{"formula": "Hf4ZrS9Se", "sg": "P3m1", "xc": "rev-vdW-DF2", "me* [m0]": 0.67}
{"formula": "Cr3AgSe8", "sg": "C2/m, No. 12", "case": "(010)-layered antiferromagnetic order", "xc": "HSEsol", "maximum spin magnetic moment on a single atom [μB]": 3.221}
{"formula": "Zn3AsCl2Br", "sg": "Pm, No. 6", "xc": "DFT (PBEsol)", "direction-averaged hole mass mh (harmonic mean) [m0]": 0.278}
{"formula": "A15 Cr3Rh", "sg": "Pm-3n, No. 223", "case": "+4.5% shear deformation between [110] and [001]", "xc": "HISS", "calculated Eg [eV]": 0.00, "lab value": "unstrained Cr3Rh (A15, Pm-3n): band gap 0 eV (a metal, no gap)"}
{"formula": "NiRh7Pd2", "sg": "C2, No. 5", "case": "(001) biaxial strain, ε = +0.8%", "xc": "DFT (PBEsol)", "mean atomic volume [Å³/atom]": 13.6}
{"formula": "HfTi4MoSi4", "sg": "P4/m, No. 83", "case": "-2.4% axial strain in the [110] direction", "xc": "DFT (PBEsol)", "D(E) averaged from about 0.2 eV below to about 0.2 eV above EF [states/eV per atom]": 0.469, "strain energy [meV per atom]": 8.049, "uniaxial stress (tension positive) [GPa]": -6.834}
{"formula": "CoNi3Al4", "sg": "Pmmm, No. 47", "case": "(100) biaxial strain, ε = +1%", "xc": "DFT (PBEsol)", "mean atomic volume [Å³/atom]": 11.7}
{"formula": "simple cubic As", "xc": "HSE06+D3(BJ)", "calculated Eg [eV]": 0.00, "lab value": "As (grey amorphous): band gap 1.2 eV (300 K)"}
{"formula": "Ta2WB6", "sg": "R-3m", "case": "-1% uniaxial strain along [11-20]", "xc": "DFT (PBEsol)", "calculated Eg [eV]": 0.00}
{"formula": "Ni2AuAl", "sg": "P4/mmm, No. 123", "xc": "MACE-MPA-0 (machine-learned potential)", "G_Hill [GPa]": 43.88, "modulus of elasticity (Hill average) [GPa]": 120.2, "elastic constant C11 [GPa]": 172.3, "elastic constant C12 [GPa]": 134.7, "elastic constant C13 [GPa]": 148.1, "elastic constant C33 [GPa]": 174.8}
{"formula": "GeTiSe3", "sg": "R-3, No. 148", "case": "P = 1.5 GPa", "xc": "rev-vdW-DF2", "calculated Eg [eV]": 0.00}
{"formula": "MgCd3STe3", "sg": "P3m1, No. 156", "xc": "PBEsol+D3(BJ)", "calculated Eg [eV]": 0.73}
{"formula": "SnO2", "sg": "Pbca, No. 61", "xc": "DFT-LDA", "me* [m0]": 0.17, "lab value": "SnO2 (rutile, P42/mnm): electron mass 0.24 m_e"}
{"formula": "C4H10Cl2N6O4Zn", "sg": "P2_1/c, No. 14", "case": "P = 2 GPa", "xc": "DFT (PBEsol)", "lowest zone-center optical phonon frequency (negative if imaginary) [1/cm]": 45.22, "direction-averaged optical dielectric constant": 3.022, "n∞ (orientational average)": 1.738}
{"formula": "Sc2NiB4", "sg": "Ibam, No. 72", "xc": "DFT (PBEsol)", "ΔHf [eV atom⁻¹]": -0.02}
{"formula": "EuNiGa6", "sg": "P4/mmm, No. 123", "xc": "DFT (PBEsol)", "remark": "doubtful", "spin polarization ratio near the Fermi energy [%]": 35.27}
{"formula": "SrCuMnGe2", "sg": "I-4m2, No. 119", "case": "+1% axial strain in the [001] direction", "xc": "HSE06 hybrid DFT", "remark": "doubtful", "strain energy [meV per atom]": 0.626, "uniaxial stress (tension positive) [GPa]": 0.867}
{"formula": "TiMo2", "sg": "P6_3/mmc, No. 194", "xc": "rMS-RPBEl", "D(E) averaged from about 0.4 eV below to about 0.4 eV above EF [states/eV per atom]": 0.737}
{"formula": "BAl3AsSb3", "sg": "P3m1, No. 156", "xc": "DFT-LDA", "D(E) averaged from about 0.2 eV below to about 0.2 eV above EF [states/eV per atom]": 0.087}
{"formula": "V2SiP2S2", "sg": "P-6m2", "xc": "r2SCAN meta-GGA", "mass per unit volume [g/cm3]": 3.717, "nearest-neighbor distance averaged over all atoms [Å]": 2.331, "cell parameter a [Å]": 3.538, "c lattice constant [Å]": 10.55, "average first-shell bond length around the P site [Å]": 2.353}
{"formula": "Sc6Zn5In", "sg": "Cmmm, No. 65", "xc": "PET-MAD-S 1.6 (machine-learned potential)", "ΔHf [eV atom⁻¹]": -0.45}
{"formula": "Sn8Ge3C5", "sg": "Pm, No. 6", "xc": "PET-OMAD-S (machine-learned potential)", "lowest zone-center optical phonon frequency (negative if imaginary) [1/cm]": -53.85}
{"formula": "Ti8CoPd3", "sg": "P4/mmm, No. 123", "case": "(110) biaxial strain, ε = +3%", "xc": "DFT (PBEsol)", "cell parameter a [Å]": 3.038, "c lattice constant [Å]": 20.27, "mass per unit volume [g/cm3]": 6.767, "nearest-neighbor distance averaged over all atoms [Å]": 2.654, "shortest center-to-vertex distance in the Co coordination polyhedron [Å]": 2.548, "longest Co–neighbour distance in the first coordination sphere [Å]": 2.653}
{"formula": "PbGe3Te4", "sg": "R3m, No. 160", "case": "P = 1 GPa", "xc": "HSE06 hybrid DFT", "calculated Eg [eV]": 0.83}
{"formula": "CaLaGa4", "sg": "F-43m", "xc": "HSE06 hybrid DFT", "lowest zone-center optical phonon frequency (negative if imaginary) [1/cm]": 97.78}
{"formula": "Ba2PdO3", "sg": "Immm, No. 71", "case": "using the Sr2PdO3 cell parameters", "xc": "vdW-DF-cx", "D(E) averaged from about 0.2 eV below to about 0.2 eV above EF [states/eV per atom]": 0.132}
{"formula": "Mn3GeN2", "sg": "P63/mmc", "xc": "SOGGA11", "ΔHf [eV atom⁻¹]": -0.27}
{"formula": "Sr2Bi2O2Se3", "sg": "C2/m, No. 12", "case": "ε_biax = +3% in the (001) plane, all other strains zero", "xc": "r2SCAN meta-GGA", "remark": "doubtful", "me* [m0]": 0.33}
{"formula": "Ge2Zn2STe3", "sg": "P4/mmm, No. 123", "xc": "DFT (PBEsol)", "calculated Eg [eV]": 0.00}
{"formula": "Fe2NiB", "sg": "Pnma, No. 62", "case": "+4.5% shear deformation between [001] and [100]", "xc": "DFT-LDA", "D(E) averaged from about 0.4 eV below to about 0.4 eV above EF [states/eV per atom]": 0.787, "spin polarization ratio near the Fermi energy [%]": -27.66, "maximum spin magnetic moment on a single atom [μB]": 2.080}
{"formula": "HfRh6Ga", "sg": "P4/mmm, No. 123", "xc": "r²SCAN-L", "D(E) averaged from about 0.2 eV below to about 0.2 eV above EF [states/eV per atom]": 0.815}
{"formula": "CaLa2MnO6", "sg": "R-3", "xc": "r2SCAN meta-GGA", "mean atomic volume [Å³/atom]": 13.0}